{"compound": "Zn3PtBa(100) surface", "space_group": "I4mm", "system": "8.8 Å film", "method": "r²SCAN", "remark": "doubtful: the cells may differ in a second way, such as a distortion that only some of them made, so their differences needn't come from the stated change", "DOS within ~0.2 eV of E_F [states/eV per atom]": 0.462}